* H₂S₂Sr, nanosheet, bilayer, 0° twist, H atop S: r2SCAN+D3(BJ) electron affinity 1.30 eV
* HSe₂V, nanosheet, bilayer, 0° twist, Se atop V: r2SCAN+D3(BJ) electron affinity 4.46 eV
* LaFI2, sheet, two layers, parallel, I over La: TASK electron affinity 3.16 eV
* PSi, nanosheet: HSE06+D3 electron affinity 4.31 eV
* SSb₂Se₂, nanosheet, double layer, interlayer rotation 180°, Se at the S top site: HSE03 electron affinity 4.84 eV
* HNbS₂, nanosheet: DFT (LDA) electron affinity 4.54 eV
* Bi₂Pb₂S₅, nanosheet, two stacked monolayers, same orientation, sulfur above deeper-lying sulfur: DFT-HSE06 electron affinity 5.17 eV
* NiO₂, nanosheet, double layer, interlayer rotation 180°, O at the Ni top site: TASK electron affinity 6.94 eV
* CaClSTl, nanosheet, double layer, interlayer rotation 180°, Tl at the S top site: DFT (LDA) (remark: doubtful) electron affinity 6.22 eV
* Te2As2S, sheet: v2-sregTM electron affinity 3.91 eV
* Bi₂Po₃, nanosheet, two stacked monolayers, same orientation, polonium above deeper-lying polonium: DFT (LDA) electron affinity 4.75 eV
* GaAlSeS, sheet: r2SCAN+D3(BJ) (remark: doubtful) electron affinity 3.31 eV
* Mg2Ga2S5, sheet, two layers, turned 180°, S over S: MS0 electron affinity 3.75 eV
* STeW, nanosheet, bilayer, 0° twist, S atop Te: rev-vdW-DF2 (remark: doubtful) electron affinity 3.27 eV
* BSe, sheet, two layers, parallel, Se over B: N12-SX electron affinity 2.52 eV
* GaSe, sheet, two layers, parallel, Se over a deeper Se: DFT (LDA) electron affinity 4.23 eV